Simulation summary

## NbTaGe [No. 69]
HISS+SOC results
DOS within ~0.2 eV of EF: 0.361 states/eV per atom

## TaZnAl2 [I4/mmm]
HSE06 results
DOS within ~0.2 eV of EF: 0.299 states/eV per atom
average band velocity magnitude at EF: 6.364 10⁵ m/s

## Ca2Cu3 [Immm]
BEEF-vdW results
DOS within ~0.2 eV of EF: 0.522 states/eV per atom

## ZnLiGe [No. 216]
vdW-DF3-opt1 results
DOS within ~0.2 eV of EF: 0.362 states/eV per atom
average band velocity magnitude at EF: 10.70 10⁵ m/s